DFT results

Formula	Symmetry	Case	Method	Remark	Smallest-magnitude principal value of the ²⁷Al hyperfine tensor [MHz]	²⁷Al principal hyperfine constant A$_{ii}$ (middle in magnitude) [MHz]	Largest-magnitude principal value of the ²⁷Al hyperfine tensor [MHz]
wurtzite AlN	P63mc	Ge on Al's site next to Mg on Al's site, charge +1, spin 1/2, about Cs symmetry, nucleus: Al with 4 N at 1.87 to 1.91 Å, 1.91 Å from the atom with the most spin	DFT-HSE06	the isotropic part lacks core polarization	-24.6	-27.5	-28.6
alpha-Al$_2$O$_3$	-	substitutional Ca on the Al site (Ca$_{Al}$), charge +1, spin 1, about C1 symmetry, nucleus: Al with 6 O at 1.80 to 2.16 Å, 2.16 Å from the atom with the most spin	DFT-HSE06	the isotropic part lacks core polarization	-11.4	-12.1	-12.4